DFT results

Mg-substituted perovskite BaTiO3 (1 Mg on Ba sites per 8 formula units), fully relaxed, space group P4mm / DD-PBE0 on r2SCAN+rVV10 geometries (remark: not checked against measurements) / theoretical bandgap: 3.4 eV
polar orthorhombic (Pca21) Hf0.5Zr0.5O2 with Si on 6.25% of the cation sites, (001) film at -3% biaxial strain, one quasi-random Hf15Zr15Si2O64 cell, uniform polarization reversal through the tetragonal structure / HSE06 on r2SCAN+rVV10 geometries / theoretical bandgap (at the transition state): 5.9 eV
rock salt Ga0.75Sc0.25N with B on 8.33% of the cation sites, stress-free, one quasi-random Ga32Sc12B4N48 cell / HSE06 on r2SCAN+rVV10 geometries (remark: this method missed its lab check) / theoretical bandgap (counting any defect levels): 3.3 eV
indium-doped wurtzite Ga0.75Sc0.25N (12.5% of cation sites), zero stress, single Ga30Sc12In6N48 SQS, lowest-energy unconstrained switching path found, 48 f.u. reversed / HSE06 on r2SCAN+rVV10 geometries / theoretical bandgap (at the transition state): 3.0 eV
m-ZrO2 (space group P21/c) with substitutional Gd at 3.12% and Ga at 3.12% of cation sites plus charge-compensating vacancies at 1.56% of O sites, fully relaxed Zr30GdGaO63 supercell, one special quasi-random structure / DFT-HSE06 (remark: not checked against measurements; 4f levels left out) / theoretical bandgap (counting any defect levels): 5.3 eV
tetragonal (P42/nmc) Hf0.5Zr0.5O2 with Ge on 6.25% of the cation sites and Ti on 6.25% of the cation sites, stress-free, one quasi-random Hf14Zr14Ge2Ti2O64 cell / DFT-HSE06 (remark: not checked against measurements; the tetragonal cell is distorted, and is tetragonal only on average) / theoretical bandgap (counting any defect levels): 4.9 eV
antipolar orthorhombic (Pbca) Hf0.5Zr0.5O2 with Al on 12.5% of the cation sites, Si on 6.25% of the cation sites and compensating vacancies on 3.12% of the O sites, stress-free, one quasi-random Hf13Zr13Al4Si2O62 cell / HSE06 on r2SCAN+rVV10 geometries (remark: not checked against measurements) / theoretical bandgap (counting any defect levels): 5.4 eV
aluminum and tantalum co-doped tetragonal-phase ZrO2 (P42/nmc), at 6.25% and 6.25% of cation sites, respectively, epitaxial constraint: polar phase (001), biaxial strain +2%, orientation of lowest energy for this phase, 1 SQS, Zr28Al2Ta2O64 / r2SCAN+rVV10 (remark: not checked against measurements; the tetragonal cell is distorted, and is tetragonal only on average) / theoretical bandgap (counting any defect levels): 4.3 eV